dimerized Ge(100)-(2×1) with one terminal Ge-H bond per dimer atom, etch step F2(g) → F (on a further Ge) + F (on the site's own Ge), with none of the surface's bonds parted (the first reaction of F2 near the Ge-Ge back bond of (*Ge)2GeF2; once the site has reacted with 1 HF), 1.28 nm² cell by r2SCAN+rVV10 (remark: its k-points omit Γ, so the gap may be too wide) -> calculated gap of the thin slab with its surface states (before the step) 1.46 eV, calculated gap of the thin slab with its surface states (with the products adsorbed) 0.30 eV
α-cristobalite SiO2(101) slab terminated by 4.9 single Si–OH groups per nm² of surface, etch step (*O)2SnF2 + H2O(g) → (*O)SnF2(OH) + *OH (H2O breaking the Sn-O back bond; once the site has reacted with 1 HF; Sn in place of the reacting Si atom; the site also has a dative bond to *OH), 1.63 nm² cell by r2SCAN+rVV10 -> calculated gap of the thin slab with its surface states (before the step) 4.83 eV, calculated gap of the thin slab with its surface states (with the products adsorbed) 4.96 eV